r2SCAN run on hexagonal GaN, N–B complex (N_i–B_Ga), charge +3, Cs symmetry, local vibrational mode: the 10th highest of 13, in a phonon gap (remark: its lab check passed, but had no case like this) finished: change in harmonic wavenumber when the defect's boron-11 atom is replaced by boron-10 = 3.9 cm⁻¹, isotopic shift in harmonic frequency on replacing ¹⁴N with ¹⁵N at a site 1.45 Å from the defect's B = -5.7 cm⁻¹